DFT results

[DFT (r2SCAN)] Ba₃SrSi₂O₈ [#164]: shear modulus = 41.7 GPa, elastic modulus = 107 GPa, negative ratio of transverse to axial strain = 0.28, mass density = 5.06 g/cc, modulus of hydrostatic compression = 81.6 GPa, Ranganathan–Ostoja-Starzewski anisotropy index = 0.81